First-principles data

rev-vdW-DF2 predicts that rhombohedral Na3Li(SO4)2·6H2O [No. 161] has a c33 of 56.8 GPa, a c44 of 14.6 GPa and a c66 of 17.1 GPa.
PBE+D3 predicts that Hf2SnC MAX phase [P63/mmc] has a c33 of 257 GPa, a c44 of 106 GPa and a c66 of 97.1 GPa.